{"compound": "cubic TiNi5", "space_group": "F-43m", "method": "SevenNet-l3i5 (machine-learned potential)", "shear modulus (Hill average) [GPa]": 75.18, "Young's modulus (Hill average) [GPa]": 203.2, "elastic constant C11 [GPa]": 307.8, "elastic constant C12 [GPa]": 188.4, "elastic constant C44 [GPa]": 87.70, "Poisson's ratio (Hill average)": 0.352}